crystal; case; functional; remark; result
isolated system of one neutral hydrogen atom and one neutral fluorine atom; collision: head-on, energy: CM frame, electronic state: lowest found; scalar-relativistic LDA; not checked against measurements; closest-approach distance at 1000 eV 0.0823 Å
free-standing (110) slab of polar orthorhombic (Pca21) Hf0.5Zr0.5O2 with 8 cation layers; polar axis along c, alternating Hf and Zr planes, 1 H2O adsorbed per 37 Å² surface cell on each side; r2SCAN on r2SCAN+rVV10 geometries; the same calculation in r2SCAN+rVV10 missed its lab check; "surface formation energy (mean of both faces, relative to the crystal and free H2O at 0 K) 0.79 J/m²; integral adsorption energy per H2O, starting from the uncovered film (negative for exothermic uptake) -2.139 eV"
saddle-point configuration for an inward H hop at the Si-terminated IrSi(011) surface; axes b < a < c, the most weakly bound atom of an adsorbed layer of 10.2 H atoms/nm² (8 per cell), with the others left on the surface, between its most stable site up to 2.15 Å deep and that 2.15 to 4.3 Å deep; rev-vdW-DF2; a whole plane shifted sideways, so it may depend on the slab's size; "largest shift in a host atom's position caused by all hydrogen atoms in the cell 0.47 Å; energy needed to deform the host lattice to accommodate all H atoms in the cell 1.10 eV"
amorphous multicomponent oxide with In, Ga and Zn cations in a mole ratio of 1:1:4; "In atom (neighbours O at 2.08, 2.11, 2.12, 2.14 and 2.18 Å; nearest metal Zn at 3.01 Å; 4.72 Å from the defect) at an O vacancy (charge +1; the missing O was bonded to 4 Zn; nearest metals Zn at 1.9 Å, Zn at 1.9 Å, Zn at 2.7 Å, Zn at 2.7 Å and Zn at 3.4 Å)"; r2SCAN; "not checked against measurements; a learned potential made the glass; it may ionize in a larger cell; this method's Ga and In couplings were 30 to 70% too small in two measured radicals; the isotropic part lacks core polarization; this form is never the stable one in HSE06"; "¹¹⁵In isotropic hyperfine coupling constant 65.9 MHz; ¹¹⁵In hyperfine coupling tensor principal component (smallest in magnitude) 64.8 MHz; principal hyperfine parameter A_ii of ¹¹⁵In (second largest in magnitude) 65.8 MHz; ¹¹⁵In hyperfine coupling tensor principal component (largest in magnitude) 67.1 MHz"
solid In(C10H18NO2)2Cl (C10H18NO2 has SMILES CCOCCCN=C(C)C=C(C)[O-]); hypothetical molecular crystal, P21/c, primitive cell containing 4 f.u., structure prototype: the Ga analog; PBE0-D4//rev-vdW-DF2; the same calculation in rev-vdW-DF2 missed its lab check on differences between like compounds; "sublimation energy at 0 K without ZPE 157.0 kJ mol⁻¹; heat of sublimation at 298 K (approximated as static energy − 2RT) 152.0 kJ mol⁻¹; dispersion component (D4) of the static energy of sublimation 175.4 kJ mol⁻¹"
amorphous In-Ga oxide (In:Ga = 1:2); "O atom (bonded to 2 In and 1 Ga; 2.82 Å from the defect) at an O vacancy (charge 0; the missing O was bonded to 1 In and 2 Ga; nearest metals Ga at 1.4 Å, Ga at 2.0 Å, In at 2.1 Å, Ga at 3.4 Å and Ga at 3.4 Å)"; r2SCAN; "such values missed their lab check; a learned potential made the glass"; "C_Q(¹⁷O) 4.08 MHz; electric-field-gradient (EFG) asymmetry η 0.25"
S substituting for Si at the coincidence interface of Pnma NiSi(010) with two sheets of graphene; 1 solute atom/1.13 nm², supercell matching 4:21 surface cells, rotation θ = 12.6°, ε(graphene) = 2.4%, 1%; r2SCAN+rVV10; "the same calculation in r2SCAN missed its lab check; an idealized interface, with no sites tried inside the graphene"; "change in Griffith work of interfacial separation per solute atom (Rice-Wang, negative if embrittling), solute on the NiSi fracture surface -0.17 eV; shift in the work of separation per unit interface area due to segregation, for cleavage leaving the solute on NiSi -0.02 J/m²"
reaction SiClBr2I(g) + e⁻ → SiClBrI⁻(g) + Br(g); -; PBE0-D3(BJ)//ωB97X-D3(BJ); not checked against measurements; thermodynamic threshold (T = 0 K) 0.67 eV
H-terminated Si(100)-(2×1) (one H per dimer atom); band of the Si-H stretch of SiH bonded to Ru and three Si (one mode per cell) at the reacting site after the step Si-H* + RuCp2 → Si-Ru(C5H5)* + CpH, 1.2 nm² per periodic cell; rev-vdW-DF2; the product may have lower forms; vibrational frequency in the harmonic approximation 1950 1/cm
SiH2F2 adsorbed on the Si-terminated (112) surface of tetragonal MoSi2; -; rev-vdW-DF2; -; "ΔZPVE on adsorption 0.01 eV; net atoms-in-molecules (AIM) charge of the adsorbate -0.05 e; work function change upon adsorption at one adsorbate per 1.24 nm² 0.28 eV; highest unscaled harmonic adsorbate frequency ω_max 2210 1/cm"
the aqueous cleavage of the Ge-Si bond of GeH(GeH3)2-SiH3 (a cluster model of SiGe) by HF2⁻; 3 further explicit waters, etchant at 1 mol/L, direct path with no adduct; LC-ωPBE-D3(BJ)/SMD//B3LYP-D4; this method missed its lab check; "Gibbs free energy of association of the separated reactants into the reactant complex at 25 °C 31.1 kJ mol⁻¹; intermediate free energy referenced to the free reactants (bond broken, entering group bonded to the centre, 25 °C) 193.1 kJ mol⁻¹; G(TS2) − G(separated reactants) at 25 °C (TS2: Ge–O formation + 2 H transfers) 193.3 kJ mol⁻¹; ΔG_PC relative to isolated reactants (T = 25 °C) 41.4 kJ mol⁻¹"
the reaction CH2C(O)CHC(O)O* → CH2C(O)CHCO* + O* on Cu(111); -; harmonic transition-state theory on optB88-vdW//rev-vdW-DF2; the same calculation in rev-vdW-DF2 missed its lab check on barriers; "log10(k_f/s⁻¹) at 200 °C 2.9; log10(k_f/s⁻¹) at 300 °C 4.8; log10(k_f/s⁻¹) at 400 °C 6.1; log₁₀(k_−1/s⁻¹), reverse step, per site with θ = 1 for each reacting adsorbate, T = 300 °C 11.0"
isolated system of one neutral titanium atom and one neutral niobium atom; pair energy minus the sum of the isolated-atom energies, lowest state found; scalar-relativistic r2SCAN; "not checked against measurements; r2SCAN's free Ti atom has a configuration that isn't the lowest in CCSD(T)"; "energy relative to the separated atoms at R = 1.5 Å 4.925 eV; energy relative to the separated atoms at R = 1.6 Å 1.074 eV; energy relative to the separated atoms at R = 1.8 Å -2.061 eV; energy relative to the separated atoms at R = 2 Å -2.463 eV"
dissociation of adsorbed Rh(C2H5)Cl2 into adsorbed Rh(C2H4)Cl2 and H on Rh(111); -; optB88-vdW//rev-vdW-DF2; the same calculation in rev-vdW-DF2 missed its lab check; activation energy from the adsorbed reactant 0.64 eV
W (110), bare; "reaction [C7H18NSi]* + Hf(NMe2)4 → NMe2* + [C7H18NSi]Hf(NMe2)3* (Hf(NMe2)4 = tetrakis(dimethylamido)hafnium) at a full inhibitor layer of (diethylamino)trimethylsilane (bound by SiMe3(NEt2) → SiC7H18N* + ½ H2; 2.0 per nm²), at a gas pressure of 10 Pa, in a 1.48 nm² simulation cell"; transition-state theory on r2SCAN+rVV10; "not checked against measurements; an unconfirmed saddle; the product can fall back, so it assumes a further step that takes 1 s; with estimated vibrations"; "log10 of the net turnover frequency in s⁻¹ at 150 °C, neglecting competing reactions -24.9; log10 of the net turnover frequency in s⁻¹ at 250 °C, neglecting competing reactions -21.6; log10 of the net turnover frequency in s⁻¹ at 350 °C, neglecting competing reactions -20.8"
Al adatom on the terminating Al layer of C2/m-phase CuAl(11-1); most stable displacive 1×1 reconstruction found, indexed in the β = 125° cell; RPBE; "not checked against measurements; another, rearranged cut of this plane is lower; this form of the face wouldn't be stable in equilibrium"; 300 °C effective formation energy referred to the bulk crystal at stoichiometry -0.02 eV